Simulation summary

We ran revTPSS on monoclinic H₄MnO₂Cl₂ (space group C2/m) (remark: not the ground state) and found that its magnetic moment per atom is 0.56 Bohr magnetons per atom.